DFT results

formula  space group  system  method  remark  result  measured
Y3Rh2Si3  Cmcm  -  r²SCAN  -  net magnetic moment μ 0.00 Bohr magnetons per atom  -
CaNi4O8  R-3m  -  r2SCAN+U+rVV10  -  maximum local moment m_max 1.68 Bohr magnetons; saturation magnetisation μ_0M_s 0.00 T; E(lowest non-FM order) − E(FM) -3 meV per magnetic atom  -
Sc2NiGa8(101)  P4/mmm  no spin  r²SCAN  -  vacuum work function 4.09 eV  -
Hg2SeS  P3m1  -  r2SCAN+rVV10  -  B0 56 GPa  -
Bi3Nb12ReO36  P1  -  r²SCAN  the magnetic order is undecided  maximum local moment m_max 0.95 Bohr magnetons; saturation magnetisation μ_0M_s 0.03 T; E(lowest non-FM order) − E(FM) -1 meV per magnetic atom  -
PdZr15O32  P1  -  r²SCAN  -  net magnetic moment μ 0.00 Bohr magnetons per atom  -
Ti3WC4(01-18)  R-3m  -  r²SCAN  on (01−18), with the saddle 0.20 eV below the gas  activation barrier Ea for dissociative adsorption of H2O(g) calculated with the r2SCAN functional 0.00 eV  -
ScC (scandium monocarbide)  Pnma  -  PBEsol  -  mass per unit volume 3.90 g/cm3; energy above the convex hull of competing phases -32 meV/atom; total density of states (TDOS) at EF 0.35 per eV per atom  ScC (Fm-3m): density 3.59 g/cm³
Zr3Ru4In  Im-3m  (110) surface  r²SCAN  on the ZrRu side of (110), with the saddle 0.61 eV below the gas  activation barrier Ea for dissociative adsorption of H2O(g) calculated with the r2SCAN functional 0.00 eV  -
Sr2Rh3Cu(0001)  R-3m  -  RPA, on RPBE's structures  -  adsorption energy of CO in the random phase approximation -2.84 eV  -
NbMnGe  P-62m  -  r²SCAN  -  G 90 GPa; modulus of elasticity in tension 226 GPa  -
RbTlZrSe3  P21/m  -  r2SCAN+rVV10  -  B0 28 GPa  -